Simulation summary

At the r2SCAN level, the (110) face of intermetallic CaRu₂Ga₃ (Cmcm, orthorhombic) (18.1 Å film) shows a surface energy of 1.43 J/m2. At the mBEEF level, tantalum tungsten molybdenum nitride (TaWMo₂N₄) (C2, monoclinic) shows a density of states within about 0.4 eV of the Fermi level of 0.503 states/eV per atom.